Simulation summary

Formula & Space group & System & Method & Remark & Result \\
\hline
ordered Cd0.75Zn0.25Te & P-43m & hole carriers & r2SCAN + SOC & - & S at carrier concentration 1e+18 cm⁻³ and T = 600 K 569 μV/K; S at carrier concentration 1e+19 cm⁻³ and T = 600 K 372 μV/K; S at carrier concentration 1e+20 cm⁻³ and T = 600 K 186 μV/K; S at carrier concentration 1e+21 cm⁻³ and T = 600 K 65 μV/K \\
Ag2CuPO4 & P1 & holes & r2SCAN + SOC & The undoped crystal's own electrons and holes change the coefficient by 10 μV/K or more up to 10¹⁹ per cm³ at 600 K and up to 10²⁰ at 900 K, and the second set's often at heavier doping and lower temperature too. Those values, of which some even have their sign reversed, hang on the gap, and on giving electrons and holes the same relaxation time. r2SCAN usually makes a gap too narrow. HSE06 gives these bands a gap of 1.60 eV & S at carrier concentration 1e+18 cm⁻³ and T = 600 K 243 μV/K; S at carrier concentration 1e+19 cm⁻³ and T = 600 K 552 μV/K; S at carrier concentration 1e+20 cm⁻³ and T = 600 K 364 μV/K; S at carrier concentration 1e+21 cm⁻³ and T = 600 K 176 μV/K \\
Be2ZnS3 & Fdd2 & electrons in the conduction band & r2SCAN + SOC & - & S at carrier concentration 1e+18 cm⁻³ and T = 600 K -533 μV/K; S at carrier concentration 1e+19 cm⁻³ and T = 600 K -340 μV/K; S at carrier concentration 1e+20 cm⁻³ and T = 600 K -178 μV/K; S at carrier concentration 1e+21 cm⁻³ and T = 600 K -58 μV/K \\
tellurium trioxide & Pnma & electrons in the conduction band & r2SCAN + SOC & - & S at carrier concentration 1e+18 cm⁻³ and T = 600 K -529 μV/K; S at carrier concentration 1e+19 cm⁻³ and T = 600 K -333 μV/K; S at carrier concentration 1e+20 cm⁻³ and T = 600 K -153 μV/K; S at carrier concentration 1e+21 cm⁻³ and T = 600 K -48 μV/K \\
ordered CaTe0.8Se0.2 & Immm & electrons in the conduction band & HSE06 + SOC & - & S at carrier concentration 1e+18 cm⁻³ and T = 600 K -568 μV/K; S at carrier concentration 1e+19 cm⁻³ and T = 600 K -371 μV/K; S at carrier concentration 1e+20 cm⁻³ and T = 600 K -184 μV/K; S at carrier concentration 1e+21 cm⁻³ and T = 600 K -58 μV/K \\
α-hafnium oxide phosphate & C2/m & hole carriers & HSE06 + SOC & - & S at carrier concentration 1e+18 cm⁻³ and T = 600 K 777 μV/K; S at carrier concentration 1e+19 cm⁻³ and T = 600 K 578 μV/K; S at carrier concentration 1e+20 cm⁻³ and T = 600 K 380 μV/K; S at carrier concentration 1e+21 cm⁻³ and T = 600 K 186 μV/K \\
calcium dodecahydro-closo-dodecaborate & C2/c & hole carriers & r2SCAN + SOC & The holes are so heavy that they may hop rather than move in bands, which the calculation assumes & S at carrier concentration 1e+18 cm⁻³ and T = 600 K 819 μV/K; S at carrier concentration 1e+19 cm⁻³ and T = 600 K 621 μV/K; S at carrier concentration 1e+20 cm⁻³ and T = 600 K 423 μV/K; S at carrier concentration 1e+21 cm⁻³ and T = 600 K 229 μV/K \\
GaAgGeSe4 & I-4 & hole carriers & HSE06 + SOC & - & S at carrier concentration 1e+18 cm⁻³ and T = 600 K 708 μV/K; S at carrier concentration 1e+19 cm⁻³ and T = 600 K 512 μV/K; S at carrier concentration 1e+20 cm⁻³ and T = 600 K 325 μV/K; S at carrier concentration 1e+21 cm⁻³ and T = 600 K 159 μV/K \\
BiLa2O5 & P21/c & hole carriers & r2SCAN + SOC & The undoped crystal's own electrons and holes change the coefficient by 10 μV/K or more up to 10²⁰ per cm³ at 300 K, up to 10²⁰ at 600 K and up to 10²¹ at 900 K, and the second set's often at heavier doping and lower temperature too. Those values, of which some even have their sign reversed, hang on the gap, and on giving electrons and holes the same relaxation time. r2SCAN usually makes a gap too narrow. HSE06 gives these bands a gap of 0.11 eV & S at carrier concentration 1e+18 cm⁻³ and T = 600 K -4 μV/K; S at carrier concentration 1e+19 cm⁻³ and T = 600 K 0 μV/K; S at carrier concentration 1e+20 cm⁻³ and T = 600 K 38 μV/K; S at carrier concentration 1e+21 cm⁻³ and T = 600 K 62 μV/K \\
chalcopyrite In0.5Al0.5As & - & hole carriers & r2SCAN + SOC & - & S at carrier concentration 1e+18 cm⁻³ and T = 600 K 589 μV/K; S at carrier concentration 1e+19 cm⁻³ and T = 600 K 393 μV/K; S at carrier concentration 1e+20 cm⁻³ and T = 600 K 212 μV/K; S at carrier concentration 1e+21 cm⁻³ and T = 600 K 90 μV/K \\
Ru2TiGe & Fm-3m & holes & HSE06 + SOC & - & S at carrier concentration 1e+18 cm⁻³ and T = 600 K 486 μV/K; S at carrier concentration 1e+19 cm⁻³ and T = 600 K 294 μV/K; S at carrier concentration 1e+20 cm⁻³ and T = 600 K 123 μV/K \\
ScLa2SbO7 & Imma & electrons in the conduction band & r2SCAN + SOC & - & S at carrier concentration 1e+18 cm⁻³ and T = 600 K -522 μV/K; S at carrier concentration 1e+19 cm⁻³ and T = 600 K -326 μV/K; S at carrier concentration 1e+20 cm⁻³ and T = 600 K -147 μV/K; S at carrier concentration 1e+21 cm⁻³ and T = 600 K -39 μV/K \\
chalcopyrite BeGeN2 & - & electrons in the conduction band & r2SCAN + SOC & - & S at carrier concentration 1e+18 cm⁻³ and T = 600 K -552 μV/K; S at carrier concentration 1e+19 cm⁻³ and T = 600 K -356 μV/K; S at carrier concentration 1e+20 cm⁻³ and T = 600 K -174 μV/K; S at carrier concentration 1e+21 cm⁻³ and T = 600 K -57 μV/K \\
Sc3TlC & Pm-3m & holes & r2SCAN + SOC & The undoped crystal's own electrons and holes change the coefficient by 10 μV/K or more up to 10²⁰ per cm³ at 300 K, up to 10²⁰ at 600 K and up to 10²¹ at 900 K, and the second set's often at heavier doping and lower temperature too. Those values, of which some even have their sign reversed, hang on the overlap, and on giving electrons and holes the same relaxation time. r2SCAN can close a real gap. HSE06 gives these bands no gap & S at carrier concentration 1e+18 cm⁻³ and T = 600 K -1 μV/K; S at carrier concentration 1e+19 cm⁻³ and T = 600 K 4 μV/K; S at carrier concentration 1e+20 cm⁻³ and T = 600 K 47 μV/K; S at carrier concentration 1e+21 cm⁻³ and T = 600 K 103 μV/K \\
ordered In0.5Ga0.5N & Pmc21 & electrons in the conduction band & r2SCAN + SOC & - & S at carrier concentration 1e+18 cm⁻³ and T = 600 K -299 μV/K; S at carrier concentration 1e+19 cm⁻³ and T = 600 K -129 μV/K \\
Nb3YS6 & P63/mcm & hole carriers & r2SCAN + SOC & The undoped crystal's own electrons and holes change the coefficient by 10 μV/K or more up to 10¹⁸ per cm³ at 600 K and up to 10¹⁹ at 900 K, and the second set's often at heavier doping and lower temperature too. Those values hang on the gap, and on giving electrons and holes the same relaxation time. r2SCAN usually makes a gap too narrow. HSE06 gives these bands a gap of 0.85 eV & S at carrier concentration 1e+18 cm⁻³ and T = 600 K 395 μV/K; S at carrier concentration 1e+19 cm⁻³ and T = 600 K 312 μV/K; S at carrier concentration 1e+20 cm⁻³ and T = 600 K 149 μV/K; S at carrier concentration 1e+21 cm⁻³ and T = 600 K 73 μV/K \\
ZnCaOSe & P63mc & hole carriers & r2SCAN + SOC & - & S at carrier concentration 1e+18 cm⁻³ and T = 600 K 568 μV/K; S at carrier concentration 1e+19 cm⁻³ and T = 600 K 373 μV/K; S at carrier concentration 1e+20 cm⁻³ and T = 600 K 198 μV/K; S at carrier concentration 1e+21 cm⁻³ and T = 600 K 88 μV/K \\
Cu2SiO3 & Cmc21 & electrons in the conduction band & HSE06 + SOC & - & S at carrier concentration 1e+18 cm⁻³ and T = 600 K -546 μV/K; S at carrier concentration 1e+19 cm⁻³ and T = 600 K -349 μV/K; S at carrier concentration 1e+20 cm⁻³ and T = 600 K -164 μV/K; S at carrier concentration 1e+21 cm⁻³ and T = 600 K -48 μV/K \\
CsAlSiO4 & Pna21 & holes & HSE06 + SOC & - & S at carrier concentration 1e+18 cm⁻³ and T = 600 K 799 μV/K; S at carrier concentration 1e+19 cm⁻³ and T = 600 K 601 μV/K; S at carrier concentration 1e+20 cm⁻³ and T = 600 K 403 μV/K; S at carrier concentration 1e+21 cm⁻³ and T = 600 K 206 μV/K \\
Ag3SF & R3 & electrons & HSE06 + SOC & - & S at carrier concentration 1e+18 cm⁻³ and T = 600 K -440 μV/K; S at carrier concentration 1e+19 cm⁻³ and T = 600 K -247 μV/K; S at carrier concentration 1e+20 cm⁻³ and T = 600 K -91 μV/K \\
hexagonal lithium peroxide & - & electrons in the conduction band & HSE06 + SOC & - & S at carrier concentration 1e+18 cm⁻³ and T = 600 K -624 μV/K; S at carrier concentration 1e+19 cm⁻³ and T = 600 K -426 μV/K; S at carrier concentration 1e+20 cm⁻³ and T = 600 K -234 μV/K; S at carrier concentration 1e+21 cm⁻³ and T = 600 K -84 μV/K \\
Nd2O2(CN2) & P-3m1 & electrons & r2SCAN + SOC & - & S at carrier concentration 1e+18 cm⁻³ and T = 600 K -703 μV/K; S at carrier concentration 1e+19 cm⁻³ and T = 600 K -504 μV/K; S at carrier concentration 1e+20 cm⁻³ and T = 600 K -308 μV/K; S at carrier concentration 1e+21 cm⁻³ and T = 600 K -124 μV/K \\
potassium arsenide & P63/mmc & electrons in the conduction band & HSE06 + SOC & - & S at carrier concentration 1e+18 cm⁻³ and T = 600 K -351 μV/K; S at carrier concentration 1e+19 cm⁻³ and T = 600 K -171 μV/K; S at carrier concentration 1e+20 cm⁻³ and T = 600 K -57 μV/K \\
CaZnAs & C2/m & electrons & r2SCAN + SOC & The undoped crystal's own electrons and holes change the coefficient by 10 μV/K or more up to 10¹⁸ per cm³ at 600 K and up to 10¹⁹ at 900 K, and the second set's often at heavier doping and lower temperature too. Those values hang on the gap, and on giving electrons and holes the same relaxation time. r2SCAN usually makes a gap too narrow. HSE06 gives these bands a gap of 0.77 eV & S at carrier concentration 1e+18 cm⁻³ and T = 600 K -527 μV/K; S at carrier concentration 1e+19 cm⁻³ and T = 600 K -355 μV/K; S at carrier concentration 1e+20 cm⁻³ and T = 600 K -194 μV/K; S at carrier concentration 1e+21 cm⁻³ and T = 600 K -119 μV/K \\